Calculated properties

Formula & Symmetry & Case & Theory & Remark & Result \\
\hline
WBeB & Cmcm & - & DFT-r2SCAN & - & shear modulus of elasticity 138 GPa; elastic modulus (E) 347 GPa \\
K4(OCN)Br3 & Pnma & - & SCAN & - & volume per atom 29 Å3/atom \\
tetragonal Ti₂Co₃CuGa₂ & P4/nmm & double counting: fixed, bands: pbesol, kelvin: 600 & PBEsol+DMFT at 600 K with a fixed double counting, paramagnetic & - & theoretical paramagnetic-phase band gap from dynamical mean-field theory 0.0 eV; DFT+DMFT mass enhancement factor 1.63; electronic specific heat coefficient γ per formula unit from dynamical mean-field theory 24.8 mJ/(mol K²); largest long-time local moment (z component, paramagnetic DMFT) 0.38 Bohr magnetons; maximum DMFT instantaneous local moment √⟨m_z²⟩ 1.61 Bohr magnetons \\
Ba4Sb2Se & I-42d & - & r²SCAN+rVV10 & - & net spin moment 0.0 μB/atom \\
orthorhombic HfSi₂N₄ & Pnma & - & DFT-r2SCAN & - & volume per atom 12 Å3/atom \\
hexagonal CoGaAl₂ & P6₃/mmc & - & DFT-r2SCAN & - & ΔEf -0.3 eV per atom \\
trigonal ZnTiN₂ & P3m1 & - & r²SCANh & - & theoretical band-gap energy 2.0 eV \\
RuO3 & Ama2 & - & DFT-r2SCAN & - & theoretical density 4.14 g/cm3; cohesion energy 4.33 eV per atom \\
tetragonal IrV₂O₆ & P4₂/mnm & - & r²SCAN+U & - & theoretical band-gap energy 0.0 eV \\
rhombohedral Hf₂Ti₅ & R3̄m & - & DFT-r2SCAN & - & net spin moment 0.0 μB/atom \\
trigonal Ca₂TiF₆ & P3̄m1 & - & DFT-r2SCAN & - & volume per atom 13 Å3/atom \\
monoclinic Be₃WMo₂N₆ & Cm & - & DFT-r2SCAN & - & volume per atom 9 Å3/atom \\
rhombohedral MnCo₂Ga₄ & R3̄m & - & DFT-r2SCAN & - & net spin moment 0.0 μB/atom \\
monoclinic CoSn₂O₂F₃ & Pc & - & r²SCAN+U+rVV10 & - & theoretical density 5.53 g/cm3 \\
orthorhombic V₁₂Fe₅B₂ & Cmmm & double counting: fixed, bands: r2scan, kelvin: 600 & r²SCAN+DMFT at 600 K with a fixed double counting & - & minimum of the magnetic-ion character at the VBM and at the CBM (DMFT, 0 if gapless or if the gap is set by a wide band) 0.00 % \\
monoclinic CoBTe₃ & C2/m & - & r²SCAN+rVV10 & - & net spin moment 0.0 μB/atom \\
Ti3Mn & Fm-3m & double counting: fixed, bands: pbesol, kelvin: 600 & PBEsol+DMFT at 600 K with a fixed double counting, paramagnetic & - & theoretical paramagnetic-phase band gap from dynamical mean-field theory 0.0 eV; DFT+DMFT mass enhancement factor 1.47; electronic specific heat coefficient γ per formula unit from dynamical mean-field theory 31.6 mJ/(mol K²); largest long-time local moment (z component, paramagnetic DMFT) 0.97 Bohr magnetons; maximum DMFT instantaneous local moment √⟨m_z²⟩ 2.38 Bohr magnetons \\
alpha-LiErO₂ & - & - & DFT-HSE06 & - & ΔEf -3.1 eV per atom \\
tetragonal MgBeS₂ & I4̄2d & - & r²SCANh & - & theoretical smallest direct band-gap energy Eg,dir 4.23 eV; theoretical density 2.24 g/cm3 \\
YZn2MoO6 & Pca21 & - & DFT-r2SCAN & the magnetic order is undecided & net spin moment 0.1 μB/atom \\
monoclinic Ba₅CAs₂ & P2₁ & - & DFT-r2SCAN & - & ΔEf -0.8 eV per atom \\
Fe2Se3 & P-3m1 & - & DFT-r2SCAN & - & max. atomic moment 3.53 Bohr magnetons; magnetic polarization J 0.26 T; unsigned degree of spin polarisation at EF 63 % \\
monoclinic Ti₂GaSi & P2₁/c & - & DFT-r2SCAN & - & theoretical density 5.22 g/cm3; signed distance to the hull of all other phases (positive above) 12 meV/atom; cohesion energy 4.89 eV per atom; D(EF) 0.59 per eV per atom \\
trigonal Na₂TeI₆ & P3̄1c & - & r²SCAN+rVV10 & - & net spin moment 0.0 μB/atom \\
triclinic TlCd₅O(OH)₆F₅ & P1 & - & r²SCAN+rVV10 & - & volume per atom 11 Å3/atom \\
orthorhombic NbO₂F & Amm2 & - & the learned potential PET-MAD, at its own relaxed structure and not DFT's & - & MLIP-relaxed volume 15.40 Å3/atom; E_f (MLIP energies, MLIP-relaxed geometries) -2.977 eV per atom; machine-learned force field energy above the hull of competing phases at MLFF-optimised geometries 110 meV/atom \\
monoclinic Fe₃VS₄ & Cc & - & r²SCAN+rVV10 & - & bulk elastic modulus 90 GPa \\
hexagonal Mn₃Ir & P6₃/mmc & - & DFT-r2SCAN & - & bulk elastic modulus 136 GPa \\
orthorhombic Ba₃NbAs₃O & Pnma & - & DFT-r2SCAN & - & volume per atom 32 Å3/atom \\
cubic V₆AsP & Pm3̄ & double counting: fixed, bands: pbesol, kelvin: 600 & PBEsol+DMFT at 600 K with a fixed double counting, paramagnetic & - & theoretical paramagnetic-phase band gap from dynamical mean-field theory 0.0 eV; DFT+DMFT mass enhancement factor 1.20; electronic specific heat coefficient γ per formula unit from dynamical mean-field theory 11.2 mJ/(mol K²); largest long-time local moment (z component, paramagnetic DMFT) 0.10 Bohr magnetons; maximum DMFT instantaneous local moment √⟨m_z²⟩ 1.84 Bohr magnetons \\
tetragonal LaTh₃Co₈ & P4̄m2 & (110)-oriented surface & DFT-r2SCAN & - & vacuum work function 3.4 eV \\
tetragonal LiBrF₄ & P4/nmm & - & DFT-r2SCAN & - & ΔEf -1.6 eV per atom \\